| Formula | Space group | Case | Method | Remark | Result |
|---|---|---|---|---|---|
| famatinite-type Cu₃SbSe₄ | - | substitutional phosphorus on the antimony site (P_Sb), 1 in 4 | r2SCAN+SOC | doubtful: it includes the strain energy of another functional's geometry | substitution energy 0.45 eV |
| MnSn₂Te₄ | C2/m, monoclinic | - | DFT-PBEsol | - | density of states within about 0.2 eV of the Fermi level 0.415 states/eV per atom; spin polarisation near the Fermi level 25.21 %; shear modulus (Hill average) 11.03 GPa; Young's modulus (Hill average) 30.11 GPa; largest spin moment on one atom 3.639 μB; Poisson's ratio (Hill average) 0.365 |
| Al₇Ag₄Ca₃ | P1̄, triclinic | neutral oxygen interstitial defect (Oᵢ), 28-atom cell, from the pure elements | DFT-PBEsol | - | formation energy -3.70 eV |
| In₉Co₂Ca | P6/mmm, hexagonal | substitutional iron on the cobalt site (Fe_Co), 1 in 6 | DFT-PBEsol | - | substitution energy 0.43 eV |
| YRhZn | P-62m | (10-10) surface, 6.1 Å film | DFT-r2SCAN | - | work function 3.31 eV |
| InKTe₂(1 0 0) surface | I4/mcm, tetragonal | 4.3 Å film | MGGAC | - | ionization energy 6.03 eV |
| Mg₂SrO₃(0 1 0) surface | Immm, orthorhombic | 6.2 Å film | MVS | - | electron affinity 1.16 eV |
| Cu₃Ag₅ | P4mm, tetragonal | substitutional zinc on the copper site (Zn_Cu) (site 1 of 3), 1 in 12 | r2SCAN+rVV10 | doubtful: it includes the strain energy of another functional's geometry | substitution energy -0.39 eV |
| NiRuW₂ | - | (100)-oriented slab, about 8 Å thick ({110} on the underlying tetragonal axes), with Ir for the outermost Ni | vdW-DF3-opt2 | - | density of states within about 0.2 eV of the Fermi level 1.019 states/eV per atom |
| Ga₆N₅Sb | Pm, monoclinic | - | AM05 | - | density of states within about 0.4 eV of the Fermi level 0.119 states/eV per atom |
| Pt5GaAs | P4/mmm | - | DFT-r2SCAN | - | lattice constant a 3.951 Å; lattice constant c 7.057 Å |
| W4NiIr5Co6 | Pmm2 | middle pair | DFT-r2SCAN | - | density of states within about 0.4 eV of the Fermi level 0.533 states/eV per atom; spin polarisation near the Fermi level 6.99 %; net spin moment of the cell 12.4 μB; largest spin moment on one atom 1.518 μB; interaction energy of the pair (negative for attraction) -0.099 eV |